DFT results

At the mBEEF level, AgHg2GaTe4 (I-42m) ((001) in-plane biaxial strain of -2.25%) shows an energy relative to the unstrained structure of 5.466 meV per atom and an average in-plane stress (σ_xx + σ_yy)/2 (tensile > 0) of -1.032 GPa. At the PET-OMat-S (machine-learned potential) level, Ga3BN3P (Cm) (under an applied pressure of 9 GPa) shows a volume per atom of 11 Å³/atom. According to GGA-PBEsol, Pd7Si (Fm-3m) has a D(E) averaged from about 0.2 eV below to about 0.2 eV above E_F of 1.261 states/eV per atom. At the GFN1-xTB (tight binding) level, Ge8SiC7 (P3m1) (under an applied pressure of 2 GPa) shows a D(E) averaged from about 0.4 eV below to about 0.4 eV above E_F of 0.245 states/eV per atom. At the rev-vdW-DF2 level, Zr4WMn5 (P4/mmm) (keeping the Ti4WMn5 lattice) shows a magnetic moment per atom of 0.1 μB/atom. At the r²SCAN level, Ba2Ca2Zn2AsPBi2 (Cm) (keeping the Ba2Ca2Cd2AsPBi2 lattice) shows a nearest-neighbor distance averaged over all atoms of 2.911 Å. At the HSE level, LaFe12 (I4/mmm) shows a calculated E_gap of 0.0 eV. At the GGA-PBEsol level, Al5Cd (Pmma) shows a D(E) averaged from about 0.4 eV below to about 0.4 eV above E_F of 0.386 states/eV per atom.